Computed values

Compound & Space group & Case & Theory & Remark & Electron affinity [eV] \\
\hline
In2S3 & - & As substituting for S (site 3 of 3) in a sheet, 1 in 12 & vdW-DF2 & doubtful & 5.8 \\
ilmenite-type calcium stannate (10-11) & - & 9.1 Å thick film & HISS+SOC & - & 2.0 \\
ZrSnTe4 & Cmc21 & sheet, 2 layers & r²SCAN+D3(BJ) & - & 4.1 \\
Ti2Se3 (10-11) & R-3c & 7.8 Å thick film & r²SCAN+SOC & - & 4.6 \\